Computed values

zinc-blende BN, Tiᵢ | G0W0@r²SCAN + r²SCAN relaxation energies (remark: a lower state may be missing; less sure for a partly filled d or f shell; an unsure finite-size correction; a charge may not be stable; the host's gap may be too narrow; not converged with the cell's size; not checked against measurements) | transition level ε(+1/+2) measured from the VBM: 3.55 eV
Si-I, Hᵢ–Ag_Si center, net spin 1 μB at charge -1 and 0 μB at charge -2 | HISS (remark: this level is far from its measurements; this method missed its lab check) | transition level ε(-2/-1) measured from the VBM: 1.38 eV | transition level ε(-2/-1) measured down from the CBM: 0.04 eV
orthorhombic ZrO₂ in Pca2₁, #29, Sc_Zr | r²SCAN with HSE06 band edges (remark: less sure for a partly filled d or f shell; the host's gap may be too narrow; this method missed its lab check) | transition level ε(-1/+1) measured from the VBM: 0.94 eV | transition level ε(-1/+1) measured down from the CBM: 4.56 eV
monoclinic HfO2 in P2_1/c, technetium substituting for hafnium, net spin 1 μB at charge -2 and 0 μB at charge -3 | DFT (r2SCAN) (remark: one charge is never the lowest (negative U); this method missed its lab check) | transition level ε(-3/-2) measured from the VBM: 4.37 eV | transition level ε(-3/-2) measured down from the CBM: 0.22 eV
β-Si3N4 in P63/m, Mn on Si's site, net spin 4 μB at charge -1 and 5 μB at charge -2 | DFT (r2SCAN) (remark: this method missed its lab check) | transition level ε(-2/-1) measured from the VBM: 2.60 eV | transition level ε(-2/-1) measured down from the CBM: 2.39 eV
B-Ta2O5 in C2/c, Na on Ta's site | DD-RSH-CAM | transition level ε(0/+2) measured from the VBM: 1.94 eV | transition level ε(0/+2) measured down from the CBM: 3.71 eV | acceptor ionization energy (-1/0): 2.26 eV | transition level ε(-1/0) measured down from the CBM: 3.40 eV | transition level ε(-4/-3) measured from the VBM: 2.64 eV | transition level ε(-4/-3) measured down from the CBM: 3.02 eV
fluorite CaF₂, Oᵢ | hybrid DFT (HSE06) (remark: a lower state may be missing; the carriers may be the host's own; a charge may not be stable; the host's gap may be too narrow; this method missed its lab check) | transition level ε(+1/+2) measured from the VBM: 0.64 eV | transition level ε(+1/+2) measured down from the CBM: 8.81 eV | transition level ε(0/+1) measured from the VBM: 1.67 eV | donor ionization energy (0/+1): 7.77 eV
Te on S's site in free-standing monolayer 1T-HfS2 | dielectric-dependent range-separated hybrid r²SCAN (remark: one charge is never the lowest in HSE06 (negative U); a charge is only barely stable; such values missed their lab check) | transition level ε(+1/+2) measured from the VBM: 0.49 eV | transition level ε(+1/+2) measured down from the CBM: 2.56 eV | vacuum-referenced (+2/+1) charge transition level: -7.00 eV
alpha-Ga₂O₃, Cr_Ga | r²SCAN with HSE06 band edges (remark: less sure for a partly filled d or f shell; the host's gap may be too narrow; this method missed its lab check) | transition level ε(+2/+3) measured from the VBM: 0.90 eV | transition level ε(+2/+3) measured down from the CBM: 3.73 eV | transition level ε(+1/+2) measured from the VBM: 1.23 eV | transition level ε(+1/+2) measured down from the CBM: 3.41 eV | transition level ε(0/+1) measured from the VBM: 1.90 eV | donor ionization energy (0/+1): 2.73 eV
zinc-blende Si₀.₅Ge₀.₅, Znᵢ, an ordered alloy, in its lowest form at each charge | hybrid DFT (HSE06) (remark: not checked against measurements) | transition level ε(0/+1) measured from the VBM: 0.53 eV | pressure coefficient of ε(+1/0) − E_V: 1 meV/GPa | d(E_C − E_T)/dp, +1/0 level: -18 meV/GPa
rutile SnO₂, N_O–N_O center, in its lowest form at each charge | DFT (r2SCAN) (remark: not checked against measurements) | acceptor ionization energy (-1/0): 1.53 eV | pressure coefficient of ε(0/-1) − E_V: -1 meV/GPa | d(E_C − E_T)/dp, 0/-1 level: 55 meV/GPa
bixbyite In2O3 in Ia-3, S on O's site, net spin 1 μB at charge +1 and 0 μB at charge 0 | hybrid DFT (HSE06) (remark: one charge is never the lowest (negative U)) | transition level ε(0/+1) measured from the VBM: 1.01 eV | donor ionization energy (0/+1): 1.60 eV
Sb substituting for W in free-standing monolayer 2H-WS₂ | r²SCAN+rVV10 (remark: such values missed their lab check) | transition level ε(-2/-1) measured from the VBM: 2.52 eV | transition level ε(-2/-1) measured down from the CBM: -0.55 eV | vacuum-referenced (-1/-2) charge transition level: -3.43 eV
ZrSiO4 in I41/amd, Y on Zr's site | r²SCAN with HSE06 band edges + a polaron self-interaction correction (remark: less sure for a partly filled d or f shell; the host's gap may be too narrow; this method missed its lab check) | acceptor ionization energy (-1/0): 0.81 eV | transition level ε(-1/0) measured down from the CBM: 5.64 eV
N-doped puckered SnSe monolayer, N on the Se sublattice, free-standing | r²SCAN+rVV10 (remark: such values missed their lab check) | transition level ε(-1/+1) measured from the VBM: 0.19 eV | transition level ε(-1/+1) measured down from the CBM: 1.20 eV | vacuum-referenced (+1/-1) charge transition level: -4.46 eV
anatase TiO2 in I41/amd, Sn on Ti's site, in its lowest form at each charge | DD-r²SCAN (remark: not checked against measurements) | transition level ε(0/+1) measured from the VBM: 0.78 eV | pressure coefficient of ε(+1/0) − E_V: -8 meV/GPa | d(E_C − E_T)/dp, +1/0 level: 6 meV/GPa
4H-SiC, Coᵢ, net spin 2 μB at charge +1 and 1 μB at charge 0, in a metastable form at charge +1 | HISS (remark: one charge is never the lowest (negative U); this method missed its lab check) | transition level ε(0/+1) measured from the VBM: 1.96 eV | donor ionization energy (0/+1): 1.72 eV
inverse spinel Zn₂SnO₄ in P4₁22, #91, Sb_Zn, on the 4c site with 4 O neighbours at a mean 1.99 Å | r²SCAN with HSE06 band edges (remark: a charge may not be stable; the host's gap may be too narrow) | transition level ε(+1/+2) measured from the VBM: 1.77 eV | transition level ε(+1/+2) measured down from the CBM: 1.50 eV
α-Al2O3 in R-3c, Gd on Al's site | DD-RSH-CAM (remark: a charge may not be stable; the host's gap may be too wide; the carriers may be the host's own; 4f levels left out) | transition level ε(0/+1) measured from the VBM: 1.80 eV | donor ionization energy (0/+1): 8.18 eV
missing S atom in free-standing puckered monolayer GeS | r²SCAN+rVV10 (remark: an unsure charge correction; such values missed their lab check) | transition level ε(+1/+2) measured from the VBM: -0.75 eV | transition level ε(+1/+2) measured down from the CBM: 2.73 eV | vacuum-referenced (+2/+1) charge transition level: -6.08 eV | transition level ε(-2/-1) measured from the VBM: 2.41 eV | transition level ε(-2/-1) measured down from the CBM: -0.42 eV | vacuum-referenced (-1/-2) charge transition level: -2.93 eV
W atom at an interstitial site inside a suspended 2H-WSe₂ monolayer | rev-vdW-DF2 (remark: such values missed their lab check) | transition level ε(+1/+2) measured from the VBM: -0.40 eV | transition level ε(+1/+2) measured down from the CBM: 2.00 eV | vacuum-referenced (+2/+1) charge transition level: -5.71 eV
free-standing 1T-ZrS₂ monolayer with N at the S site | hybrid DFT (HSE06) (remark: such values missed their lab check) | transition level ε(-1/+1) measured from the VBM: 0.38 eV | transition level ε(-1/+1) measured down from the CBM: 1.68 eV | vacuum-referenced (+1/-1) charge transition level: -6.73 eV
rhombohedral ZnInGaO₄ in R3m, #160, Bi_In | DD-RSH-CAM (remark: spin-orbit coupling matters here, and is left out; the host's gap may be too wide) | transition level ε(0/+2) measured from the VBM: 2.75 eV | transition level ε(0/+2) measured down from the CBM: 1.72 eV
cubic ordered In₀.₇₅Al₀.₂₅As in P4̄3m, #215, Clᵢ, an ordered alloy | DD-RSH-CAM (remark: a lower state may be missing; spin-orbit coupling matters here, and is left out; this method missed its lab check) | transition level ε(-1/+1) measured from the VBM: 0.90 eV | transition level ε(-1/+1) measured down from the CBM: 0.25 eV
α-quartz SiO₂, Ir_Si, net spin 3 μB at charge 0 and 2 μB at charge -1, in a metastable form at charge -1 | DFT (r2SCAN) (remark: this method missed its lab check) | acceptor ionization energy (-1/0): 3.70 eV | transition level ε(-1/0) measured down from the CBM: 2.91 eV
cubic Sc2O3 in Ia-3, N on O's site, in its lowest form at each charge | DFT (r2SCAN) (remark: not checked against measurements) | acceptor ionization energy (-1/0): 1.46 eV | pressure coefficient of ε(0/-1) − E_V: 5 meV/GPa | d(E_C − E_T)/dp, 0/-1 level: 3 meV/GPa
monoclinic ordered Hf₀.₅Zr₀.₅O₂ in Pc, #7, Hᵢ–W_Hf center, an ordered alloy, in its lowest form at each charge | DD-r²SCAN (remark: not checked against measurements) | transition level ε(0/+1) measured from the VBM: 4.25 eV | pressure coefficient of ε(+1/0) − E_V: -6 meV/GPa | d(E_C − E_T)/dp, +1/0 level: 20 meV/GPa
hexagonal GeO₂, Bᵢ | DD-RSH-CAM (remark: a lower state may be missing; not converged with the cell's size; the host's gap may be too wide; this method missed its lab check) | transition level ε(+1/+3) measured from the VBM: 3.89 eV | transition level ε(+1/+3) measured down from the CBM: 4.76 eV | transition level ε(-1/+1) measured from the VBM: 6.90 eV | transition level ε(-1/+1) measured down from the CBM: 1.76 eV
amorphous silicon oxycarbide with 9% C and without H, containing one interstitial La atom, mean over cells' lowest sites | DD-PBE0 on r²SCAN geometries (remark: not checked against measurements; the glass is a bond-switching model) | transition level ε(0/+1) measured from the VBM: 5.78 eV
2H-MoTe2 in P63/mmc, Hf on Mo's site | G0W0@r²SCAN + r²SCAN+rVV10 relaxation energies (remark: spin-orbit coupling matters here, and is left out; less sure for a partly filled d or f shell; not converged with the cell's size; not checked against measurements) | transition level ε(-2/-1) measured from the VBM: 0.62 eV
CuAu-type In₀.₅Ga₀.₅As, Ir_Ga, net spin 1 μB at charge +1 and 2 μB at charge 0 | HISS (remark: the spin is unsure; this method missed its lab check) | transition level ε(0/+1) measured from the VBM: 0.39 eV | donor ionization energy (0/+1): 0.56 eV
S on Sn's site in free-standing monolayer SnS (puckered) | hybrid DFT (HSE06) (remark: one charge is never the lowest in HSE06 (negative U); such values missed their lab check) | transition level ε(+1/+2) measured from the VBM: 0.34 eV | transition level ε(+1/+2) measured down from the CBM: 1.89 eV | vacuum-referenced (+2/+1) charge transition level: -4.87 eV